Simulation summary

formula  theory  remark  thermodynamic energy threshold E_thr at 0 K [eV]
the gas-phase dissociative ionization e⁻ + ZnH(OMe) → Zn(OMe)⁺ + H + 2 e⁻  ωB97M-V//ωB97X-D3(BJ)  not checked against measurements  11.89
electron-attachment-induced OH loss from gas-phase S(OH)2 giving S(OH)⁻  CCSD(T)//ωB97X-D3(BJ)  not checked against measurements  1.52
the gas-phase ion-pair formation e⁻ + RuBr2(CO)2 → RuBr2(CO)⁻ + CO⁺ + e⁻  CCSD(T)//ωB97X-D3(BJ)  not checked against measurements  12.33
the gas-phase dissociative ionization e⁻ + OsMe4 → OsMe3⁺ + CH3 + 2 e⁻  r²SCAN-D4//ωB97X-D3(BJ)  not checked against measurements  9.84
gas-phase dissociative ionization e⁻ + GeH(OMe)2 → GeH(OMe) + OCH3⁺ (rearranged) + 2 e⁻  r²SCAN-D4//ωB97X-D3(BJ)  not checked against measurements  9.60
gas-phase DEA reaction P(O)H + e⁻ → PO + H⁻  B2GP-PLYP-D3(BJ)//ωB97X-D3(BJ)  not checked against measurements  2.17
gas-phase ion-pair formation e⁻ + Si(CH2SiMe3)Cl3 → SiCl3⁻ + CH2SiMe3⁺ (rearranged) + e⁻  B2GP-PLYP-D3(BJ)//ωB97X-D3(BJ)  not checked against measurements  7.64
dissociative electron attachment to gas-phase SO2 yielding SO⁻ + O  ωB97M-V//ωB97X-D3(BJ)  not checked against measurements  4.39